Computed values

At the rev-vdW-DF2 level, adsorbed NO on Ru(0001) bearing 1.3 preadsorbed 1,1,1,5,5,5-hexafluoroacetylacetonate (hfac) groups per nm² (1.59 nm² cell, hfac: hexafluoroacetylacetonate) (remark: this method missed its lab check on clean surfaces) shows an adsorbate binding energy (negative = attractive) of -2.92 eV. At the optB88-vdW//rev-vdW-DF2 level, Rh(hfac)(CO)2 adsorbed on Rh(211) precovered with 11.2 B per nm² (1.78 nm² cell, hfac: hexafluoroacetylacetonate) (remark: the same calculation in rev-vdW-DF2 missed its lab check on clean surfaces) shows an adsorbate binding energy (negative = attractive) of -3.25 eV.